Calculated properties

DFT-r2SCAN predicts that FeCrGeSe4 in P4122 has a local magnetic moment on Fe of 3.20 μ_B, a local magnetic moment on Cr of 2.88 μ_B and a local magnetic moment on Ge of -0.06 μ_B.
DFT-r2SCAN predicts that K2S2O6 (potassium dithionate) in #150 has a ratio of bulk modulus to shear modulus of 1.52, a v_l of 3.54 km/s, a shear sound velocity of 2.09 km/s, an average elastic wave velocity v_m of 2.32 km/s, a Θ_D of 267 K and a minimum lattice thermal conductivity κ_min of 0.64 W/mK.